First-principles data

Formula & Case & Method & Remark & Initial-state Ga 1s binding-energy shift (relative to its element's mean in the defect-free film) [eV] & Initial-state Ga 1s binding-energy shift (relative to the same atom without the defect) [eV] \\
\hline
amorphous InGaZnO4 of low density (5.53 g/cm³) & Ga atom (bonded to 4 O; to 6 O without the defect; 2.09 Å from the defect) at an O vacancy (charge +2; the missing O was bonded to 2 Ga and 1 Zn; nearest metals Ga at 1.8 Å, Zn at 2.0 Å, Ga at 2.1 Å, Ga at 3.3 Å and Ga at 3.7 Å) & r²SCAN & not checked against measurements; a learned potential made the glass; without the cell's charged background, about 0.2 eV higher per unit of positive charge; with the core hole its sign may differ & 0.60 & 0.56 \\